First-principles data

With r2SCAN meta-GGA, we obtain for CuGaSeTe (space group I212121) a lowest optical phonon at the zone centre (negative if imaginary) of 59.79 cm⁻¹.